Task: estimate the RPBE result for Hf2MoWO10 [Cm] (remark: doubtful: the cell and its end members may not have kept one structure).
Answer: energy of mixing from HfWO5 and HfMoO5 in the Pm structure 0.867 meV/atom